Simulation summary

gaseous FeI3 by r2SCAN-D4//PBE0-D3(BJ) → energy of the broken-symmetry quartet relative to the sextet 77.1 kJ/mol
Hf_Al defect in the topmost plane of the Al-terminated (100) surface of RuAl by RPBE on rescaled rev-vdW-DF2 geometries (remark: the same calculation in rev-vdW-DF2 missed its lab check on pure metals) → substitution energy of Hf for Al relative to bulk Hf and bulk Al -0.12 eV, E_segr from a like site at 5.8 Å depth to this site (negative if exothermic) 0.26 eV
aqueous [Ga(C10H12N2O8)]⁻ ion, octahedral, singlet, ligand bound by 2 amine N and 4 carboxyl O; ligand, in any protonation state: ethylenediaminetetraacetate by ωB97M-V/SMD//B3LYP-D4 with 12 explicit outer waters (remark: a structure keeps a stray imaginary mode) → summed IAO partial charge of the outer waters -0.47 e
monoclinic ZrO2 in No. 14, C in an interstitial position (C_i), charge +1, spin 1/2, about C1 symmetry, nucleus: Zr with 7 O at 2.07 to 2.37 Å and 1 C at 2.34 Å, 2.34 Å from the atom with the most spin by DD-PBE0 on HSE06 geometries (remark: this charge is never the stable one) → quadrupole interaction constant eQV_zz/h for zirconium-91 17.8 MHz, Voronoi spin population of the atom -0.005 electrons
borophosphosilicate glass with a 3:2:14 molar ratio of boron to phosphorus to silicon (model composition Si28B6P4O75), one NH3 molecule by transition-state theory on r2SCAN+rVV10 (remark: not checked against measurements; the glass is a bond-switching model; may hold only below about 10^-1 Pa; uncertain by an order of magnitude or more; a real film may be far more permeable; in some cells a lower path may be missing, or the barrier is only a lower bound for its path) → common logarithm of the infinite-dilution permeability in mol m⁻¹ s⁻¹ Pa⁻¹ at T = 25 °C (median of 5 supercells) -23.1
bare (110) face of GaAs, intact adsorbed HfCl4, coverage 0.74 × 10¹⁴ cm⁻² by r2SCAN on r2SCAN+rVV10 geometries → adsorbate-induced vacuum level shift relative to the adsorbate-free surface 0.52 eV
pair of neutral K and Tc atoms in vacuum, zero of energy at infinitely separated atoms, lowest electronic state obtained by scalar-relativistic CCSD(T) (remark: not checked against measurements) → interaction potential at an internuclear distance of 0.7 Å 513.1 eV, interaction potential at an internuclear distance of 0.8 Å 310.4 eV, interaction potential at an internuclear distance of 0.9 Å 189.0 eV, interaction potential at an internuclear distance of 1 Å 120.0 eV, interaction potential at an internuclear distance of 1.1 Å 77.96 eV, interaction potential at an internuclear distance of 1.2 Å 51.71 eV
amorphous 10:1:1 indium-gallium-zinc oxide, metal with a share of the trapped electrons at an O vacancy (charge 0) by r2SCAN ΔSCF (remark: not checked against measurements; a learned potential made the glass; most sites may ionize in a larger cell; some sites include a lasting rearrangement of the glass) → mean shift in In 3d core-electron binding energy (ΔCEBE) across 27 sites where the atom is indium, measured from that element's average in the defect-free film -0.31 eV, minimum In 3d core-level binding-energy shift over 27 In sites (relative to the In mean in the defect-free film) -0.82 eV, highest indium 3d binding-energy shift among the 27 sites occupied by indium, with that element's mean in the defect-free film taken as zero 0.18 eV, In 3d ΔBE spread (1σ over the 27 selected sites that are In) 0.24 eV, mean In 3d core-level binding-energy shift over the 3 sites bonded to 3 O (relative to the In mean in the defect-free film) -0.07 eV, mean In 3d core-level binding-energy shift over the 15 sites bonded to 4 O (relative to the In mean in the defect-free film) -0.37 eV
gaseous Ti(NMe2)2(OH)2, name: bis(dimethylamido)dihydroxotitanium by binary-encounter-Bethe (BEB) theory on Hartree-Fock orbitals with an ωB97M-V threshold (remark: not checked against measurements; Hartree-Fock's electronic state may differ from DFT's) → total cross section for ionization by electron impact at 8 eV 0.00653 Å², total cross section for ionization by electron impact at 10 eV 0.442 Å², total cross section for ionization by electron impact at 12 eV 1.06 Å², total cross section for ionization by electron impact at 15 eV 2.58 Å², total cross section for ionization by electron impact at 20 eV 6.94 Å², total cross section for ionization by electron impact at 30 eV 14.0 Å²
polar orthorhombic (Pca21) HfO2 with N on 3.12% of the anion sites and F on 3.12% of the anion sites, fully relaxed Hf32O60N2F2 supercell by r²SCAN (remark: not checked against measurements) → unit-cell edge length a 5.248 Å, b-axis lattice parameter 5.037 Å, c-axis lattice parameter 5.075 Å
Ta in place of one Si atom 4.1 Å below the Si-terminated NbSi2(10-12) surface by rev-vdW-DF2 (remark: this method missed its lab check on pure metals) → substitution energy of Ta for Si relative to bulk Ta and bulk Si 1.81 eV
amorphous phase of Si2N2O, reaction Si-N + NH3 → Si-NH2 + H-N of one molecule with one Si-N bond, attack on the Si of an SiN4 unit at one 1.79 Å bond chosen for a low saddle point, leaving N shared by 3 Si at 93° and 156° to that bond by transition-state theory on r2SCAN+rVV10 (remark: not checked against measurements; a learned potential made the glass; no tunnelling or back reaction) → lg A at 25 °C (prefactor A in s⁻¹, incl. ZPVE contribution) 14.6, log10 of the reaction rate constant k in s⁻¹ at 400 °C, starting from the molecular precursor state beside the bond 10.1, log10 of the number of reactions per bond per second at 400 °C when equilibrated with the gas at 1 bar 4.1, lg A at 400 °C (prefactor A in s⁻¹, incl. ZPVE contribution) 13.5, log10 of the reaction rate constant k in s⁻¹ at 900 °C, starting from the molecular precursor state beside the bond 11.3, log10 of the number of reactions per bond per second at 900 °C when equilibrated with the gas at 1 bar 4.5
Ni vacancy on Ni/Si-terminated fluorite NiSi2(110), ideal truncation of the bulk crystal by r²SCAN (remark: not checked against measurements; its lowest form is Si vacancy plus Si on Ni's site; a lower path may exist; this ideal face wouldn't be stable in equilibrium) → Vineyard prefactor for hopping along [-110] 66 THz, absolute value of the imaginary vibrational frequency at the transition state, along [-110] 3.0 THz
dissociation of gaseous SiF(NCO) into SiF and NCO by ωB97M-V//ωB97X-D3(BJ) (remark: not checked against measurements) → dissociation energy at 0 K 4.97 eV
gaseous W(OH)2Cl2 by r2SCAN-D4//ωB97X-D3(BJ) (remark: strong spin-orbit coupling is left out) → E_S − E_T 26.5 kJ mol⁻¹
the reaction Ta(CH3)(NH)Cl2* → Ta(CH3)NCl2* + H* on N-terminated ε-TaN(10-11) by rev-vdW-DF2 (remark: this method puts whole depositions too far uphill) → surface reaction energy ΔE, each adsorbate in its own cell -0.73 eV
anatase TiO2 supercell of 8 formula units with 2 Ti replaced by Mg and 2 O vacancies, most stable arrangement identified, P21 cell fully relaxed at 0 GPa, ideal anatase axis convention with a ≤ b by GGA-PBEsol (remark: not checked against measurements; the anatase cell is probably only metastable; the anatase cell is partly reconstructed; includes local shifts around the defects) → avg. Ti polar shift ∥ a 0.000 Å, average Ti polar off-centering along b 0.000 Å, mean Ti polar displacement along the c axis 0.008 Å, ionic polarization P_ion (nominal charges) 11.6 μC cm⁻²
nitrogen vacancy near the SiO2/GaN(1-100) interface, 0.5 Å into the GaN from interface 1, total charge +1, reaction: the N vacancy + H2 → 2 H on its cations by HSE06 (remark: one path at one site in one model; may include a change elsewhere in the stack; not checked against measurements) → barrier height for the reverse reaction 1.56 eV
clean Co(0001), MoO2Cl2 adsorbed on a full inhibitor layer of ethanol (bound by EtOH → C2H5O* + ½ H2; 5.4 per nm²), less one molecule per cell,, 1.47 nm² surface unit cell, gas-phase pressure of 10 Pa by transition-state theory on rev-vdW-DF2//r2SCAN+rVV10 (remark: not checked against measurements; the reference layer relaxed to a lower form; with estimated vibrations) → common logarithm of the fraction of sites occupied by the intact molecule at equilibrium at 400 °C, disregarding reactions -0.2
gas-phase reaction of Ru(CO)3 with CH3CH2I giving the oxidative-addition product Ru(C2H5)I(CO)3 by ωB97X-D3(BJ) → distance in the product between the formerly bonded C and I atoms 4.04 Å, Mayer bond order (MBO) of the cleaved C–I bond in the product 0.02, product Ru-C bond length (bond formed by the reaction) 2.09 Å, BO_Mayer(Ru–C) of the new bond in the product 1.02, product Ru-I bond length (bond formed by the reaction) 2.63 Å, BO_Mayer(Ru–I) of the new bond in the product 0.90
wurtzite AlN in No. 186, H-B pair (H_i–B_Al), charge -1, Cs symmetry, local vibrational mode: the highest of 5, mainly a stretch of B-H by r²SCAN → harmonic frequency shift on replacing the defect's hydrogen with deuterium -661.6 1/cm, harmonic H/D frequency ratio with the defect's H replaced by D 1.376, change in harmonic wavenumber when the defect's boron-11 atom is replaced by boron-10 5.8 1/cm
aqueous ligand substitution [SiO(OH)3]⁻ + H4SiO4 → [Si(H2SiO4)(OH)3]⁻ + H2O, ligand, in any protonation state: silicate by ωB97M-V/SMD//B3LYP-D4 with 12 explicit outer waters (remark: not checked against measurements, and ωB97M-V/SMD's mean absolute error on binding constants is 1.8 log units) → base-10 logarithm of the equilibrium constant at 25 °C 2.1, standard Gibbs free energy change for the reaction at 25 °C -12.2 kJ mol⁻¹
amorphous 1:1:2 indium-gallium-zinc oxide, O atom (bonded to 2 Ga and 1 Zn at 1.82 to 1.95 Å), defect-free, melt-quenched sample 1 by r²SCAN (remark: such values missed their lab check; a learned potential made the glass) → C_Q (e²qQ/h) of ¹⁷O 4.83 MHz, η (EFG) 0.66
amorphous HfO2 with 6.7 OH/nm², reaction pyrrole → NC4H4* + H* (by N-H scission), 1.19 nm² surface unit cell, gas-phase pressure of 10 Pa by transition-state theory on rev-vdW-DF2//r2SCAN+rVV10 (remark: this method missed its lab check on sticking probabilities; a higher saddle may lie on the way; an approximate top, which may be no true saddle; one patch of a glass that a learned potential made; with estimated vibrations) → base-10 logarithm of the unimolecular rate constant from the adsorbed state in s⁻¹ at 250 °C 7.0